Formula & Space group & System & Functional & Remark & True interstitial energy above the ground-state configuration on a host lattice site [eV] \\
\hline
Ta5N6 & P63/mcm & Zr migration by the interstitial mechanism & optB86b-vdW on r2SCAN geometries & not checked against measurements & 0.03 \\